Simulation summary

## zinc-blende cadmium(II) sulfide
HSE06 hybrid DFT results
computed minimum direct band gap: 1.801 eV
experiment: band gap 2.5 eV (cubic, 298 K)

## LaCuGe2 (R-3m)
DFT (PBEsol) results
elastic stiffness constant C13: 64.46 GPa
elastic stiffness constant C33: 130.8 GPa
elastic stiffness constant C44: 51.20 GPa
direction-averaged ρλ: 32.70 10⁻¹⁶ Ω m²
ρ_0λ within the basal plane: 28.11 10⁻¹⁶ Ω m²
ρλ along the c-axis: 48.55 10⁻¹⁶ Ω m²

## Sn7Ge (I-42m)
HSE06 hybrid DFT results
volume per atom: 26.3 Å³ per atom

## La2Mn2O3Te2 (Immm)
M06-2X results
computed minimum direct band gap: 5.192 eV
max. atomic spin moment m_s: 4.561 μ_B